Simulation summary

[HSE] MgPt4Ni2Pd2 (Imm2): E_f = -0.4 eV/atom
[SCAN+rVV10] ordered Sr0.5Ca0.5P2O4 (No. 8) (remark: doubtful: it includes the strain energy of another functional's geometry): E_f = -2.2 eV/atom
[r²SCAN] vanadium molybdenum carbide (V2MoC2) (No. 36): E_f = -0.5 eV/atom
[r²SCAN] Pd-Au-In compound Pd2AuIn (No. 123): E_f = -0.5 eV/atom
[GGA-PBEsol] K2MnSe2 (Ibam) (remark: not the ground state): E_f = -0.9 eV/atom
[LDA] lanthanum gallium iron oxide (La4Ga3FeO12) (No. 2) (remark: doubtful: it includes the strain energy of another functional's geometry): E_f = -2.9 eV/atom
[MACE-MPA-0 (machine-learned potential)] Ta-Cr-Fe compound Ta4CrFe3 (No. 139), I4/mmm ordering, 50% unlike pairs: E_f = -0.1 eV/atom
[HSE] Mn-Ir-Pd-Ni compound Mn3Ir2PdNi6 (No. 25) (remark: doubtful): E_f = -0.2 eV/atom
[r²SCAN] ordered CuBTe0.25S0.25Se1.5 (No. 1): E_f = -0.2 eV/atom
[LDA] tungsten hafnium telluride (WHfTe4) (No. 8) (remark: doubtful: it includes the strain energy of another functional's geometry): E_f = -0.3 eV/atom
[GGA-PBEsol] manganese cobalt silicide (Mn5Co6Si) (No. 71): E_f = -0.1 eV/atom
[GGA-PBEsol] Nb2Co2GeTi (No. 26): E_f = -0.3 eV/atom